Formula & Space group & Method & Result \\
\hline
Ag$_{7}$RbB$_{24}$O$_{40}$ & P1 & r²SCANh & computed band gap with spin-orbit coupling 3.74 eV; density 4.28 g/cm³; energy above competing phases 20 meV/atom \\
Ga$_{7}$Bi$_{24}$LuO$_{48}$ & Cm & r²SCANh & computed band gap with spin-orbit coupling 3.10 eV; density 8.45 g/cm³ \\
Sn$_{16}$PbMg$_{15}$As$_{16}$P$_{16}$ & C2 & HSEsol & computed band gap with spin-orbit coupling 0.87 eV; density 4.16 g/cm³; energy above competing phases 31 meV/atom \\
Sn$_{8}$GeS$_{8}$C$_{7}$N$_{8}$F$_{8}$ & Cm & HSE06+D3 & computed band gap with spin-orbit coupling 2.61 eV; density 3.45 g/cm³; energy above competing phases 341 meV/atom \\